With r2SCAN+rVV10, we obtain for the removal of one surface atom as GaF3(g) on GaN(0001), with OH on three in four of the top Ga atoms and H2O on the rest, after adsorbing 3.8 HF per nm² (1.05 nm² cell) (remark: not checked against measurements; a rebuilt layer, which a real surface needn't reach; an upper bound; the polar slab has an unscreened field; the starting surface has a lower form) an E_removal (easiest site found, any ligands from the surface) of 4.28 eV.